PBEsol + non-self-consistent spin-orbit coupling on rescaled r2SCAN geometries run on MoP (P-6m2), free-standing 1.12 nm thick (10-10) film, 8 atomic layers, unlike faces with the top one P-terminated, with 9.7 O atoms/nm² adsorbed in an ordered layer on the top face finished: density of states at the Fermi energy per conductor atom = 0.464 states/(eV atom)
B3LYP-D4/C-PCM run on H3O⁺-assisted cleavage of the Si–N bond by H3PO4 in water for the Si(CH3)(NH2)2-NHSiH3 cluster model of SiCN, 3 more waters included explicitly, 1 mol dm⁻³ etchant with its components already associated, proceeds associatively (remark: this method missed its lab check; probably overstates the barrier, as another protonated group would leave first; ωB97M-V's Si-N barriers are far below those from measured etch rates) finished: free-energy increase ΔG at 25 °C between the two states identified by ωB97M-V as setting the barrier = 28.8 kJ mol⁻¹
PBEsol on r2SCAN+rVV10 geometries run on shorted metal-ferroelectric-metal structure of Pca2_1 ZrO2(001) with Mo(110) as top and bottom electrodes, 8 cation planes thick, bcc Mo strained to fit the film, abrupt single-domain model, polarization counted from cubic fluorite, with 1 O removed for each outermost cation at its top interface, polarized away from the top interface (remark: the same calculation in HSE06 missed its lab check) finished: electron injection barrier at the electrode from which the polarization points away = 1.00 eV, n-type Schottky barrier with polarisation pointing towards the interface = 1.18 eV, hole Schottky barrier height with polarization pointing away from the interface = 2.85 eV, Schottky barrier for holes Φ_Bp (P toward the contact) = 2.67 eV
PBEsol on HSE06 geometries run on β-Ga2O3, magnesium substitutional on gallium neighboring a hafnium substitutional on gallium, charge +1, spin 1/2, on the Ga site with 6 O at a mean 2.00 Å and the Ga site with 6 O at a mean 2.00 Å, about C1 symmetry, nucleus: Mg with 6 O at 1.98 to 2.12 Å, part of the defect, 2.12 Å from the atom with the most spin finished: N↑ − N↓ in the atom's Voronoi cell = -0.003 electrons
rev-vdW-DF2//r2SCAN+rVV10 run on ZrF4 in amorphous form, reaction Zr* + 4 F* + 2 Ga(NMe2)3(g) → Zr vacancy + ZrF2(NMe2)2(g) + 2 GaF(NMe2)2(g) at a top Zr atom (originally bonded to 6 F), 1.39 nm^2 surface supercell (remark: r2SCAN+rVV10 missed its lab check on which materials etch; one site of one small amorphous model) finished: overall reaction energy, normalized per atom removed = 3.23 eV
rev-vdW-DF2 run on adsorbate-free Mo(110), band of the antisymmetric deformation of CH3 bonded to Al (2 modes per cell) at the reacting site after the step AlMe2(OiPr) → AlMe(OiPr)* + Me*, supercell cross-section 1.1 nm² (remark: such values missed their lab check in r2SCAN+rVV10; the product may have lower forms) finished: ω_harm (intensity-weighted mean) = 1390 1/cm
ωB97X-D3(BJ) run on gas-phase protolysis Ti(CH3CH(CH3)O)4 + HCl → Ti(CH3CH(CH3)O)3Cl + CH3CH(CH3)OH finished: new Ti–Cl bond length in the first product = 2.25 angstrom, Mayer bond index for the Ti-Cl bond formed in the first product = 1.00, first product's Hirshfeld charge on titanium = 0.55 e, newly formed H–O bond distance in product 2 = 0.96 angstrom, Mayer's bond order for the new hydrogen-oxygen bond in the second-listed product = 0.98
r2SCAN run on an O vacancy near the interface of ZrO2/SiO2 on Si(001), 0.8 Å into the amorphous SiO2 from interface 3, the second interface of SiO2 with ZrO2, at a site bonded to 1 Si + 2 Zr (remark: one site in one model; a nearby site is lower; a lower state of another sort isn't counted; the same calculation in HSE06 missed its lab check) finished: disproportionation energy U_eff for 2 D^q → D^(q+1) + D^(q−1), q = 0 = 1.02 eV
RPBE run on diffusion of the pair of substitutional Cl and a vacancy on Si sites in bulk C54 TiSi2 (remark: the same calculation in r2SCAN missed its lab check) finished: migration energy = 1.13 eV
G0W0@ωB97X-D3(BJ)//ωB97X-D3(BJ) run on gaseous RhH(PF3)2, name: hydridobis(trifluorophosphine)rhodium (remark: not checked against measurements) finished: binding energy of the occupied level numbered 13 from the HOMO, degenerate sets counted once = 22.6 eV, binding energy of the occupied level numbered 14 from the HOMO, degenerate sets counted once = 38.3 eV, binding energy of the occupied level numbered 15 from the HOMO, degenerate sets counted once = 39.8 eV
r2SCAN+rVV10 run on hydroxylated bixbyite In2O3(111), with 3.4 bridging OH per nm², reaction O-H* + SiH2Cl2 → O-SiH2Cl* + HCl (first ligand exchange), slab area 1.78 nm² per cell (remark: other bonds change too) finished: vacuum-aligned highest occupied eigenvalue of the slab in the final state without any gas-phase product = -6.01 eV, E_LUMO of the reacted slab vs. vacuum (any gas-phase product removed) = -4.26 eV, post-step minus pre-step surface dipole moment per cell (outward positive, any released gas excluded) = -0.26 e Å
r2SCAN with HSE06 band edges run on luzonite-type Ga0.75Al0.25As, silicon interstitial defect, ordered alloy (remark: a lower state may be missing) finished: trap level E_t − E_v (2+/0) = 0.85 eV, trap depth E_c − E_t (2+/0) = 0.82 eV
r2SCAN ΔSCF on r2SCAN+rVV10 geometries run on hydroxylated (001) face of anatase-phase TiO2 bearing 4.7 terminal OH groups per square nanometer, O atom (bonded to H and C, and to Ti of the surface) of intact adsorbed EtOH, adsorbate coverage of 0.78 per nm² (remark: not checked against measurements; the real surface's full reconstruction is left out) finished: core-level O 1s binding-energy shift relative to O bonded to H and C in gaseous EtOH = 0.44 eV, initial-state part of the O 1s shift (relative to O bonded to H and C in gaseous EtOH) = 2.38 eV, final-state (screening) part of the O 1s shift (relative to O bonded to H and C in gaseous EtOH) = -1.94 eV
HSE06 on r2SCAN geometries run on amorphous In-Zn oxide (In:Zn = 1:3), In atom (bonded to 5 O at 2.09 to 2.15 Å), defect-free, quenched sample 7 (remark: such values missed their lab check, which had only other elements; a learned potential made the glass) finished: C_Q (e²qQ/h) of ¹¹⁵In = 204 MHz
LAK on r2SCAN geometries run on amorphous multicomponent oxide with In, Ga and Zn cations in a mole ratio of 3:1:1, O atom (bonded to 3 In and 1 Zn; 2.80 Å from the defect) at an O vacancy holding one H (charge -1; as H on metal; the missing O was bonded to 4 In; nearest metals In at 2.1 Å, In at 2.1 Å, In at 2.5 Å, In at 2.6 Å and In at 2.8 Å) (remark: such values missed their lab check; a learned potential made the glass; it may ionize in a larger cell; metals trap two of the electrons, and in HSE06 such forms are almost never as stable as charge +1) finished: ¹⁷O quadrupole coupling constant (C_Q) = -1.61 MHz
HSE06-D3(BJ)//r2SCAN+rVV10 run on HfF4 (100) surface, ligand transfer F* + Sn(CH3)4 → CH3* + SnF(CH3)3, which hands CH3 to a top Hf atom (originally bonded to 6 F), 1.52 nm^2 surface supercell (remark: not checked against measurements) finished: relative energy of the most stable bound configuration found, referenced to the separated reactants = -0.75 eV, reaction energy from the deepest bound state found to the separated products = 1.91 eV
binary-encounter-Bethe (BEB) theory on G0W0 levels//ωB97X-D3(BJ) run on gaseous AlH(OSiH3), name: hydrido(siloxo)aluminium (remark: not checked against measurements) finished: electron-impact TICS at 70 eV = 9.48 Å², electron-impact TICS at 100 eV = 8.97 Å², electron-impact TICS at 200 eV = 6.85 Å², electron-impact TICS at 500 eV = 3.90 Å², electron-impact TICS at 1000 eV = 2.34 Å²
r2SCAN run on GaP, phosphorus monovacancy neighboring a nitrogen substitutional on phosphorus, charge +3, Cs symmetry, local vibrational mode: the 2nd highest of 3 finished: mode kinetic energy fraction on the defect N = 0.90, angle between ⟨110⟩ and the displacement of the defect N atom = 0 degrees
RPBE//rev-vdW-DF2 run on WOF3 adsorbed on Si-terminated tetragonal WSi2(112) precovered with 12.1 O per nm², 1.24 nm² cell (remark: the same calculation in rev-vdW-DF2 missed its lab check on clean surfaces; the surface itself rearranges; the layer rearranges into a higher form than its reference, and a lower one may exist; may include a further rebuilding of the surface) finished: E_ads (negative if bound) = -0.26 eV
HSE06 on r2SCAN geometries run on amorphous ternary oxide containing indium and gallium in a mole ratio of 1 to 2, O atom (bonded to 3 In and 1 Ga; 2.53 Å from the defect) at an O vacancy holding one H (charge +1; as H on metal; the missing O was bonded to 1 In and 2 Ga; nearest metals Ga at 1.7 Å, In at 2.2 Å, Ga at 2.4 Å, In at 3.2 Å and Ga at 3.6 Å) (remark: such values missed their lab check; a learned potential made the glass) finished: ¹⁷O quadrupole coupling constant (C_Q) = 4.17 MHz
HSE06-D3(BJ) on r2SCAN+rVV10 geometries run on bilayer of GaSe-type Ga2SSe (Se-Ga-Ga-S from the bottom) on GaSe in AbbA AbbA stacking, stacking notation starts at the bottom, capitals mark anions, common in-plane lattice imposed on the layers (remark: not checked against measurements; sensitive to the layer spacing, which this method didn't relax) finished: ΔE_stack w.r.t. AbbA BccB = 101.69 meV per unit cell
r2SCAN with a full core hole run on amorphous ternary oxide containing indium and gallium in a mole ratio of 2 to 1, O atom (neighbours In at 2.07 Å (which has 6 O), In at 2.09 Å (6 O), In at 2.13 Å (6 O)), defect-free quenched configuration #7, spectral broadening 1 eV, measured ZnO peak used as the energy calibration standard (remark: not checked against measurements; a learned potential made the glass) finished: O K-edge XANES peak height (absolute cross section, peak 1 of 2) = 0.87 Mb, maximum cross-section σ_max of O K-edge absorption peak 2 of 2 = 0.51 Mb
r2SCAN run on amorphous ternary oxide containing indium and gallium in a mole ratio of 3 to 1, In atom (bonded to 6 O at 2.05 to 2.31 Å), non-defective cell, melt-quench realization 7 (remark: such values missed their lab check, which had only other elements; a learned potential made the glass) finished: C_Q (e²qQ/h) of ¹¹⁵In = 262 MHz, quadrupolar asymmetry parameter η_Q = 0.44
HSE06 on r2SCAN+rVV10 geometries run on a bilayer of WSiGeN4 (N-Ge-N-W-N-Si-N from the bottom) on MoSi2N4 in AbBcBbA CaAbAaC stacking, sites lettered from the bottom, anions in capitals, strained to a common lattice (remark: not checked against measurements) finished: valence band edge E_v at the zone centre relative to the vacuum above the top surface = -5.279 eV, layer-resolved VBM weight (layer 1, numbered bottom to top) = 86 %, layer-resolved VBM weight (layer 2, numbered bottom to top) = 14 %, E_CBM(K) − E_vac (top side) = -3.146 eV, projected weight of the lowest-energy conduction band state on layer 1 from the bottom = 100 %, projected weight of the lowest-energy conduction band state on layer 2 from the bottom = 0.00 %
rev-vdW-DF2 run on saddle point for P migration into the Rh(100) surface, θ = 1.7 P atoms nm⁻², between the preferred surface site and the preferred subsurface site 2.15–4.3 Å deep (remark: the saddle leads to a state with a displaced host atom) finished: maximum host-atom displacement = 2.84 angstrom, deformation energy E_def of the host lattice = 4.07 eV
RPBE//rev-vdW-DF2 run on reaction Ir(CH2CHCHCH2)Cp(g) + 31/10 N2H4(g) → Ir(s) + 31/5 HCN(g) + 3 H2(g) + 14/5 CH4(g) (remark: this method missed its lab check, putting depositions too far uphill) finished: electronic energy of reaction = 1.39 eV, Gibbs reaction energy at 200 °C, all gases at 1 bar each = -5.50 eV, Gibbs reaction energy at 300 °C, all gases at 1 bar each = -6.67 eV, Gibbs reaction energy at 400 °C, all gases at 1 bar each = -7.84 eV
HSE06 on r2SCAN geometries run on SiC (F-43m), interstitial B at the core of the 90° Shockley partial dislocation with C core atoms, Burgers vector 1/6⟨112⟩, line along ⟨110⟩, glide plane (111), core structure: glide set, with the double-period reconstruction, one defect per 12.3 Å of line (remark: not checked against measurements) finished: equilibrium charge state q at the dislocation core for E_F = E_VBM + E_g/2 = 1 e, most stable charge state in the bulk with the Fermi level at mid-gap = 3 e, ε(+1/-1) − E_VBM,bulk at the core = 1.64 eV, bulk defect level (+3/+2) above E_v = 1.39 eV, bulk defect level (+2/+1) above E_v = 1.58 eV
r2SCAN run on diffusion of the pair of substitutional Mn and a vacancy on Al sites along the Σ5 (310)[001] symmetric tilt grain boundary in L12 Al3Sc (remark: not checked against measurements) finished: diffusion barrier along [001] = 1.83 eV, diffusion barrier along [1-30] = 3.47 eV, migration barrier along the easiest direction, referenced to bulk = 0.65 eV, migration barrier in the easiest direction minus the bulk's, plus the segregation energy = -1.56 eV
CCSD(T)//ωB97X-D3(BJ) run on the gas-phase ligand exchange GeH(CH3)3 + Al(CH3)3 → Ge(CH3)4 + AlH(CH3)2 (remark: not checked against measurements) finished: ΔH_r(T = 298 K) = 7.8 kJ mol⁻¹
r2SCAN+rVV10 run on unsupported 6-cation-layer (100) slab cleaved from ferroelectric o-ZrO2 (Pca21), polar c axis, 1×2 surface cell (51 Å²), unpassivated, 1 Ca_Zr + 1 V_O per cell, Ca in the surface cation layer (remark: not checked against measurements; the doped film is only metastable) finished: mean effective coordination number (ECoN) of Ca = 3.8, average Ca bond length = 2.261 angstrom, average Bader charge on the calcium atoms = 1.60 e, shortest Ca–vacancy distance d(Ca–V_O) = 2.52 angstrom, average change in the vectors between bonded atoms far from any dopant = 0.06 angstrom
HISS + one-dimensional multiphonon theory with HSE06 coupling run on β-Si3N4, carbon substitutional on silicon neighboring a carbon substitutional on silicon, μ_tot(q = 0) = 0 μB, μ_tot(q = -1) = 1 μB, q = -1 in a metastable atomic configuration (remark: one charge is never the lowest (negative U); the pair isn't bound at some charges; other routes probably dominate; such values missed their lab check badly, and real capture can be far faster) finished: direct NMP hole capture cross section, 300 K, charge state -1 = 2.3e-24 cm²
ωB97M-V//r2SCAN+rVV10 run on H-terminated diamond(100)-(2×1) with one H per dimer atom, etch step (*C)2(*CH)CH + O(g) → (*C)2(*CH)C• + OH(g) (O• taking H), 1.01 nm^2 surface supercell (remark: r2SCAN+rVV10 missed its lab check on barriers; a spin crossing wasn't calculated; no saddle was found; other bonds change too; semilocal DFT tends to lower or remove radicals' barriers) finished: overall barrier height with desorption, max(E_j − E_i) for state j after state i = 0.92 eV